When CH3CNHCH3 adsorbed on the Ir (111) facet is calculated with rev-vdW-DF2, the minimum adsorbate–surface C–Ir distance is 2.09 Å, the minimum adsorbate–surface N–Ir distance is 2.13 Å, the adsorbate C–C bond length is 1.51 Å and the longest intra-adsorbate C-N bond length is 1.49 Å.